Calculated properties

r2SCAN with HSE06's shift predicts that (HfO2)0.612(La2O3)0.176(TiO2)0.212 glass (remark: a learned potential made the glass) has a calculated optical band gap Eg from the Tauc plot of 4.52 eV and a n(633 nm) of 2.123.